Simulation summary

With mBEEF, we obtain for Mg5CaSb4 [P-3m1, trigonal] a calculated band gap of 0.7 eV. Calculations on Mg4SnGeO8 [F-43m] with HSE yield a calculated band gap of 4.5 eV. Calculations on Zr2Zn3Cs2S8 [P-1, triclinic] with HSE yield a calculated band gap of 2.9 eV. As measured, InP (F-43m) has a density of 4.757 g/cm³. With r²SCAN, we obtain for indium phosphide (InP) [P42/mnm, tetragonal] a density of 4.459 g/cm³, a mean distance to the nearest neighbour of 2.537 Å, a lattice constant a of 7.202 Å, a lattice constant c of 4.187 Å and a mean distance from In to its 4 nearest neighbours of 2.562 Å. With GGA-PBEsol, we obtain for TaSnGe2 [P3m1, trigonal] a density of states within about 0.4 eV of the Fermi level of 0.514 states/eV per atom. Calculations on Ta2MgC [P63/mmc, hexagonal] with GGA-PBEsol (remark: without LO-TO splitting) yield a highest zone-center phonon frequency of 692 cm-1. Calculations on Pb3CdTe4 [Pmm2, orthorhombic] with r²SCAN yield a density of 7.624 g/cm³, a mean distance to the nearest neighbour of 3.067 Å, a lattice constant a of 4.599 Å, a lattice constant b of 12.73 Å, a lattice constant c of 4.630 Å and a mean distance from the Pb site to its 4 nearest neighbours of 3.210 Å. With GGA-PBEsol, we obtain for CaScSe2 [P4/mmm] (remark: without LO-TO splitting) a highest zone-center phonon frequency of 266 cm-1. With PET-OMat-S (machine-learned potential), we obtain for In3Rh2 [P-3m1, trigonal] (at 4 GPa) a volume of 19 Å³/atom. Calculations on CrFe2ScN [P4/mmm] (on the lattice of MoFe2ScN) with r²SCAN yield a calculated band gap of 0.0 eV. Calculations on Pt2B [P63/mmc, hexagonal] (+1.5% biaxial strain in the (0001) plane) with HSE yield a density of states within about 0.2 eV of the Fermi level of 0.457 states/eV per atom, an energy relative to the unstrained cell of 5.481 meV/atom and a mean in-plane stress, positive in tension of 4.750 GPa. With r²SCAN+rVV10, we obtain for Al3NiPtRu [P4mm, tetragonal] a volume of 13 Å³/atom. With r²SCAN+D3(BJ), we obtain for ordered Hf0.5Zr0.5SeTe [P-3m1, trigonal] (remark: without LO-TO splitting) a highest zone-center phonon frequency of 233 cm-1. Calculations on Ga2Na2OSe3 [C2, monoclinic] with r²SCAN yield a formation energy of -1.2 eV/atom. With r²SCAN, we obtain for Pt2BaAs [I-42d, tetragonal] (-1% uniaxial strain along [110]) a mean transverse strain of 0.401 %. With PBEsol+U, we obtain for Be3Mg2S4Se [Imm2, orthorhombic] a hole mass (harmonic mean over directions) of 0.750 m_e.